Computed values

Task: estimate the GGA-PBEsol result for BiAuKRb in P2_1/m.
Answer: ΔEf -0.39 eV atom⁻¹